Simulation summary

According to r²SCAN molecular dynamics, the recoil ejection of MoCl from the surface of monolayer of MoS2, then modified (S replaced by Cl: 8.6 per nm²) (kick along the outward normal to the group MoCl as a whole with ligands that it shared with its neighbours, which has 3 Mo-S, 2 Mo-Cl and 2 Cl-Mo bonds to the surface and whose Mo lies 1.97 Å below the highest atom, 1.40 nm² cell at 0 K, one trajectory after a recoil of 12.84 eV, the departing fragment being the kicked atoms with any ligands that hung on them, less any that have broken away) has a maximum decelerating force on the outgoing fragment of 10.19 eV/Å and a height gained by the departing fragment at the maximum pull-back force of 0.65 angstrom.